First-principles data

compound  symmetry  system  method  computed E_gap [eV]  lab value
tetragonal Ru3CuSi2  P4/mmm, no. 123  -  PBEsol  0.0  -
trigonal Cs4Sn3PbSb4  P3m1, no. 156  under biaxial strain of -2.4% in the (10-10) plane, other dimensions fixed  HSE06  0.5  -
Ga4SnSb2Te  I-42m  -  r2SCAN+rVV10+SOC  0.3  -
tetragonal BeO (beryllium oxide)  P42/mnm, no. 136  -  DD-PBE0  10.7  BeO (P63mc): band gap 10.6 eV
tetragonal MgLaNO  P4/mmm, no. 123  -  HSE06  1.2  -
orthorhombic Ge (germanium)  Cmcm, no. 63  -  GW (G0W0 from r2SCAN)  0.7  -
tetragonal AlGe2Sb  I-42d, no. 122  (001) plane strained biaxially by +1.6%  optB86b-vdW  0.0  -
triclinic InBiSbTe  P-1, no. 2  -  HSE06  0.0  -
A15 V3Pt  -  ε_[110] = +1.5%, uniaxial  r2SCAN+SOC  0.0  unstrained V3Pt (A15, Pm-3n): band gap 0 eV (a metal, no gap)
BaCaSn3O8  Cm  -  r2SCAN+rVV10  2.8  -
rhombohedral Na2InSbBr6  R3, no. 146  -  GW (G0W0 from r2SCAN)  3.3  -
rhombohedral CdAlPSe  R3m, no. 160  lattice parameters set to ZnAlPSe values  HSE06  2.6  -